CsAgRuBrCl5 (P1)
functional: TASK
largest spin moment on one atom: 1.351 μB

ilmenite NiTiO3 (R-3)
functional: HSE06
remark: not the ground state
largest spin moment on one atom: 1.740 μB
lab value: ordered moment 2.2 μB (trigonal, for Ni, 4.2 K)

GdAlO3 perovskite (Pnma), (100) surface, 5.3 Å film
functional: HSE12s
largest spin moment on one atom: 6.947 μB

MoBr3 (Pmmn), neutral Cu interstitial, 32-atom cell
functional: DD-r²SCANH
largest spin moment on one atom: 2.272 μB

LiLa2FeO6 (R-3)
functional: TASK
remark: not the ground state
largest spin moment on one atom: 2.796 μB

Mo2VO6 (001) surface (P42/mnm), 4.2 Å film
functional: r2SCAN
largest spin moment on one atom: 2.072 μB

PbFCl-type gadolinium oxide chloride
functional: PBEsol+D3(BJ)+U
largest spin moment on one atom: 6.851 μB

In3Ga3P2As4 (P3m1), neutral In vacancy (next to 1 As and 3 P), 48-atom cell
functional: LDA
largest spin moment on one atom: 0.185 μB